Calculated properties

formula, space group, case, functional, atomic volume [Å3/atom]
TiWCo9Cu, R3m, +0.75% uniaxial strain along [1-100], PET-OMat-S (machine-learned potential), 11.5
TiRh4In3, "I4/mmm, tetragonal", -, r2SCAN, 16.1